HSE06-D3(BJ)//r²SCAN+rVV10 with a ωB97M-V cluster correction run on β-Si3N4(0001) with 6.0 NH2 and 6.0 NH per nm², etch step (*N)2(*NH)Si(CH3) + HCl(g) → (*N)2(*NH)SiCl + CH4(g) (HCl replacing CH3), 1.50 nm² cell (remark: r2SCAN+rVV10 missed its lab check on barriers; a higher saddle may lie on the way; a proton is already shared or passed in the adsorbed state; the saddle may be that of another motion) finished: intrinsic activation barrier (referenced to the adsorbed reactants) = 2.03 eV, max(E_later − E_earlier) over all pairs of states on the reaction pathway, desorption included = 2.03 eV
HSE06-D3(BJ)//r²SCAN+rVV10 run on bare Ge(100), with buckled dimers (p(2×2)), reaction TiCl3* → TiCl2* + Cl* (further dissociation; following TiCl4 → TiCl3* + Cl*; the grafted Ti is bonded to two Ge of the surface), 1.28 nm² cell (remark: not checked against measurements; a spin crossing wasn't calculated) finished: energy barrier = 1.13 eV
RPBE//r²SCAN+rVV10 run on otherwise pristine InAs(001)-(2×4)β2, reaction AsH2C(CH3)3(g) + Cl* → AsHC(CH3)3* + HCl(g) (exchange with a surface group; the molecule's H atom bonds to the surface group's Cl atom, and the rest of the molecule stays on the surface) at a surface In atom at the trench's edge, H on an adjacent As, 2.96 nm² surface cell (remark: not checked against measurements; a lower path may exist; the saddle may be that of another motion) finished: transition-state energy relative to the adsorbed state = 1.29 eV, transition state energy with respect to the isolated reactants = 1.22 eV, reverse activation energy from the adsorbed products = 0.01 eV, max(Ej − Ei) over all states i and later states j of the reaction path, including the desorbed state = 1.35 eV
RPBE//r²SCAN+rVV10 run on amorphous SiO2 with a surface OH density of 4.1 nm⁻², reaction O-H* + O-Al(OMe)2* → (O)2Al(OMe)* + MeOH (later ligand exchange; following O-H* + Al(OMe)3 → O-Al(OMe)2* + MeOH; the grafted Al is bonded to one O and one OH of the surface), slab area 1.45 nm² per cell (remark: r2SCAN+rVV10 missed its lab check on barriers; one patch of a glass that a learned potential made) finished: energy barrier = 0.10 eV, reverse activation energy relative to the adsorbed products = 0.26 eV, overall barrier Eb (biggest climb from any state to a downstream state, up to and including desorption) = 1.35 eV
rev-vdW-DF2//r²SCAN+rVV10 run on hydroxylated m-ZrO2(-111) surface bearing 2.3 terminal and 2.3 bridging OH plus 2.3 H2O per nm², reaction O-H* + Sn(NMe2)4 → O-Sn(NMe2)3* + HNMe2 (first ligand exchange), periodic surface cell, 1.33 nm² (remark: r2SCAN+rVV10 missed its lab check on barriers; a barrierless path may exist; a lower path may exist) finished: transition-state energy relative to the adsorbed state = 0.06 eV, transition state energy with respect to the isolated reactants = -1.02 eV, reverse activation energy from the adsorbed products = 0.12 eV
r²SCAN+rVV10 run on otherwise H-covered Si(001)-2×1 with rebonded SB steps, reaction SiH3CH3(g) → SiH3* + CH3* (dissociative adsorption) at the two atoms of the upper terrace's last dimer (bare Si and bare Si), 4.73 nm² cell (remark: this method missed its lab check on barriers; a bare dimer is flat rather than buckled in some state) finished: transition-state energy relative to the adsorbed state = 1.22 eV, transition state energy with respect to the isolated reactants = 0.89 eV, barrier for the reverse reaction = 3.17 eV, energetic span δE, max(Ej − Ei) with state j after state i = 1.22 eV
r²SCAN on r²SCAN+rVV10 geometries run on amorphous sp²-bonded BN, reaction B-N + HCl → B-Cl + H-N of one molecule with one B-N bond, at the bond with the lowest transition state found (remark: barely checked against measurements; the glass is a bond-switching model; probably about 0.2 eV too low, to judge by coupled cluster on molecules; the molecule may have easier ways to react) finished: transition-state energy above the molecule's lowest state beside the bond = 0.02 eV
RPBE//r²SCAN+rVV10 run on diamond(100)(2×1) with a single F on every dimer atom, etch step (*C)2(*CF)CF + HF(g) → (*C)2CF2 + *CHF (HF breaking the C-C dimer bond), supercell cross-section 1.01 nm² (remark: r2SCAN+rVV10 missed its lab check on barriers) finished: intrinsic activation barrier (referenced to the adsorbed reactants) = 6.78 eV, barrier height relative to the separated reactants = 6.82 eV, reverse activation barrier = 0.24 eV, overall barrier height (largest energy of any state relative to any preceding state) = 6.82 eV
rev-vdW-DF2//r²SCAN+rVV10 run on bare Au(111), reaction N2H4 → NHNH2* + H* (dissociative adsorption), 1.16 nm² cell (remark: r2SCAN+rVV10 missed its lab check on barriers) finished: transition-state energy relative to the adsorbed state = 1.61 eV, transition state energy with respect to the isolated reactants = 0.87 eV, barrier for the reverse reaction = 0.18 eV, energetic span δE, max(Ej − Ei) with state j after state i = 1.61 eV
RPBE//r²SCAN+rVV10 run on chlorine-treated α-Al2O3(0001) carrying 5.1 terminal Cl/nm² and 5.1 bridging OH/nm², reaction O-H* + Ta(NMe2)5 → O-Ta(NMe2)4* + HNMe2 (first ligand exchange), periodic surface cell, 1.37 nm² (remark: r2SCAN+rVV10 missed its lab check on barriers; a higher saddle may lie on the way) finished: activation barrier relative to an intermediate = 6.35 eV, transition state energy with respect to the isolated reactants = 4.81 eV, reverse barrier from an intermediate = 4.39 eV
RPBE//r²SCAN+rVV10 run on bare HfO2(-111) in the monoclinic phase, reaction InMe3 → InMe2* + Me* (dissociative adsorption), slab area 1.31 nm² per cell (remark: r2SCAN+rVV10 missed its lab check on barriers; the saddle may be that of another motion) finished: transition-state energy above the adsorbed reactants = 0.09 eV, ETS relative to the separated reactants = 0.09 eV, activation energy of the backward reaction = 0.00 eV
ωB97M-V//r²SCAN+rVV10 run on non-crystalline ZrF4, ligand transfer F* + Hhfac → hfac* + HF, which hands hfac to a top Zr atom (originally bonded to 6 F), 1.39 nm^2 surface supercell (remark: r2SCAN+rVV10 missed its lab check on barriers; one site of one small amorphous model; the saddle may be that of another motion) finished: ΔE‡ relative to the adsorbed state = 0.64 eV, TS energy relative to separated reactants = -0.62 eV, reverse activation energy from the adsorbed products = 0.10 eV
r²SCAN+rVV10 run on hydroxylated wurtzite ZnO(0001), OH_br density = 5.6 nm⁻² (br = bridging), reaction O-H* + In(acac)3 → O-In(acac)2* + Hacac (first ligand exchange), periodic surface cell, 1.08 nm² (remark: this method missed its lab check on barriers; a higher saddle may lie on the way; crowded by its periodic images; the polar slab has an unscreened field) finished: transition-state energy relative to the adsorbed state = 1.00 eV, transition state energy with respect to the isolated reactants = -1.82 eV, reverse activation energy from the adsorbed products = 0.09 eV
ωB97M-V//r²SCAN+rVV10 run on (001) surface of SnF4, ligand transfer F* + TiCl4 → Cl* + TiFCl3, which hands Cl to a top Sn atom (originally bonded to 6 F; already with 2 Cl in place of as many F), 1.65 nm^2 surface supercell (remark: r2SCAN+rVV10 missed its lab check on barriers; a higher saddle may lie on the way; a lower path may exist) finished: ΔE‡ relative to the adsorbed state = 0.93 eV, TS energy relative to separated reactants = 0.50 eV, reverse activation energy from the adsorbed products = 0.58 eV, largest cumulative energy rise from any state to a later one on the reaction and desorption pathway = 0.93 eV
HSE06-D3(BJ)//r²SCAN+rVV10 run on (111) surface of CdF2, ligand transfer F* + TiCl4 → Cl* + TiFCl3, which hands Cl to a top Cd atom (originally bonded to 7 F), 1.50 nm^2 surface supercell (remark: r2SCAN+rVV10 missed its lab check on barriers; a higher saddle may lie on the way) finished: ΔE‡ relative to the adsorbed state = 0.64 eV, TS energy relative to separated reactants = -1.11 eV, reverse activation energy from the adsorbed products = 1.15 eV
r²SCAN+rVV10 run on bare cubic TaN(100), distorted, reaction Hf(NMe2)3* → Hf(NMe2)2* + NMe2* (further dissociation; following Hf(NMe2)4 → Hf(NMe2)3* + NMe2*; the grafted Hf is bonded to one N of the surface), 1.54 nm² cell (remark: not checked against measurements; its electronic state is in doubt; the ideal slab's distortion is peculiar to this cell) finished: energy barrier = 1.40 eV, barrier for the reverse reaction = 0.34 eV
r²SCAN+rVV10 run on hydroxylated bixbyite In2O3(111) with 3.4 bridging OH/nm², reaction OH* + H2O2 → OOH* + H2O (surface group's replacement), periodic surface cell, 1.78 nm² (remark: not checked against measurements; a higher saddle may lie on the way; the barrier may be largely the molecule's release from another site; the saddle may be that of another motion) finished: transition-state energy relative to the adsorbed state = 0.43 eV, transition state energy with respect to the isolated reactants = -1.09 eV, reverse barrier from an intermediate = 0.14 eV, max(Ej − Ei) over all states i and later states j of the reaction path, including the desorbed state = 1.11 eV
r²SCAN+rVV10 run on (0001) surface of GaN, hydrogen-terminated away from the reaction site, reaction B(C2H5)3(g) + NH2* → NH(B(C2H5)2)* + C2H6(g) (exchange with a surface group; the two bonds swap partners) at a surface Ga atom, θ_H = 0.75 ML, neighbouring Ga site occupied by H, cell area 1.05 nm² (remark: not checked against measurements; the surface rearranged as it relaxed) finished: activation barrier relative to an intermediate = 1.64 eV, transition state energy with respect to the isolated reactants = -0.35 eV, reverse activation energy from the adsorbed products = 1.19 eV
rev-vdW-DF2//r²SCAN+rVV10 run on (2×1)-reconstructed Si0.5Ge0.5(100) surface with each dimer atom terminated by one chlorine atom, etch step H(g) → H (on the site's neighbour Si), with the surface's Si-Si parted (the first reaction of H• near the Ge-Si back bond of (*Ge)(*Si)(*SiCl)GeCl), near the site: one Si that starts bonded to Si at 2.35, Si at 2.37, Si at 2.38 and Ge at 2.41 Å, 1.22 nm² cell (remark: r2SCAN+rVV10 missed its lab check on barriers; another bond may react more easily; one random arrangement of the alloy; semilocal DFT tends to lower or remove radicals' barriers; the saddle may be that of another motion) finished: intrinsic activation barrier (referenced to the adsorbed reactants) = 0.02 eV, barrier height relative to the separated reactants = -0.05 eV, reverse activation barrier = 1.09 eV, overall barrier height (largest energy of any state relative to any preceding state) = 0.02 eV
rev-vdW-DF2//r²SCAN+rVV10 run on unpassivated Cu(111) surface, reaction H2O → OH* + H* (dissociative adsorption), periodic surface cell, 0.88 nm² (remark: r2SCAN+rVV10 missed its lab check on barriers) finished: transition-state energy relative to the adsorbed state = 1.24 eV, transition state energy with respect to the isolated reactants = 0.95 eV, barrier for the reverse reaction = 1.10 eV, energetic span δE, max(Ej − Ei) with state j after state i = 1.24 eV
r²SCAN+rVV10 run on unpassivated Nb(110) surface, reaction NH3 → NH2* + H* (dissociative adsorption), periodic surface cell, 1.23 nm² (remark: this method missed its lab check on barriers) finished: transition-state energy relative to the adsorbed state = 0.56 eV, transition state energy with respect to the isolated reactants = -0.54 eV, barrier for the reverse reaction = 2.04 eV
r²SCAN+rVV10 run on unpassivated Pt(111) surface, reaction SiHMe3 → SiMe3* + H* (dissociative adsorption), periodic surface cell, 1.07 nm² (remark: this method missed its lab check on barriers; no saddle was found) finished: reaction barrier referenced to the starting point of the path = 0.00 eV
rev-vdW-DF2//r²SCAN+rVV10 run on unpassivated Ta(110) surface, reaction NH3 → NH2* + H* (dissociative adsorption), periodic surface cell, 1.23 nm² (remark: r2SCAN+rVV10 missed its lab check on barriers) finished: transition-state energy relative to the adsorbed state = 0.67 eV, transition state energy with respect to the isolated reactants = -0.40 eV, barrier for the reverse reaction = 1.95 eV
ωB97M-V//r²SCAN+rVV10 run on CoCl2(10-14), ligand transfer Cl* + CF3COOH → CF3COO* + HCl, which hands CF3COO to a top Co atom (originally bonded to 5 Cl), 1.49 nm² cell (remark: r2SCAN+rVV10 missed its lab check on barriers; a lower path may exist) finished: ΔE‡ relative to the adsorbed state = 0.93 eV, TS energy relative to separated reactants = 0.08 eV, reverse activation energy from the adsorbed products = 0.17 eV, largest cumulative energy rise from any state to a later one on the reaction and desorption pathway = 1.19 eV